Calculated properties

perovskite SrHfO3 supercell of 8 formula units with 1 Hf replaced by Sc and 1 H added interstitially, most favorable arrangement found, cell and ions relaxed, space group P1, referred to pseudo-cubic axes a ≤ b ≤ c
functional: DFT-PBEsol
remark: not checked against measurements
lattice parameter a: 4.062 angstrom
unit-cell dimension b: 4.080 angstrom
c-axis lattice constant: 4.083 angstrom
Vf.u.: 67.66 Å³
mean angle subtended at a shared anion by adjacent octahedral cations: 155.9 deg
maximum deviation of the cell angles from 90°: 0.6 deg

zincblende GaN with 33.3% Er cation substitution, fully relaxed, single Ga32Er16N48 SQS
functional: DFT (LDA)
remark: not checked against measurements
lattice parameter a: 4.677 angstrom

wurtzite Al0.75Sc0.25N doped with 8.33% Y on the cation sites, (0001) epitaxial film, +2% biaxial strain, alloy modeled by one Al32Sc12Y4N48 SQS
functional: DFT-PBEsol
remark: not checked against measurements
lattice parameter a: 3.356 angstrom
c-axis lattice parameter: 4.878 angstrom

AlN, layered hexagonal, buckling suppressed by constraint, Lu dopant on 33.3% of cation sites, -2% biaxial strain relative to the wurtzite phase's (0001) plane, one Al32Lu16N48 SQS cell
functional: r2SCAN+rVV10
remark: not checked against measurements
lattice parameter a: 3.245 angstrom
c-axis lattice parameter: 4.893 angstrom

HfO2:Mg (Pca2₁, 3.12% cation-site substitution, 1.56% of O sites vacant for charge balance), (001) epitaxial film, +1% biaxial strain, alloy modeled by one Hf31MgO63 SQS
functional: DFT-PBEsol
remark: not checked against measurements
lattice parameter a: 5.273 angstrom
cell length b: 5.066 angstrom
c-axis lattice parameter: 5.023 angstrom

rock salt AlN with Mg on 25% of the cation sites and Mo on 8.33% of the cation sites, stress-free, one quasi-random Al32Mg12Mo4N48 cell
functional: DFT-r2SCAN
remark: not checked against measurements
lattice parameter a: 4.144 angstrom

Pd5MgP [P4/mmm]
functional: RPBE
lattice parameter a: 3.9736 angstrom
c-axis lattice parameter: 7.0288 angstrom

bulk fcc Ni, at zero stress
functional: r2SCAN+rVV10
remark: not checked against measurements
lattice constant a: 3.469 Å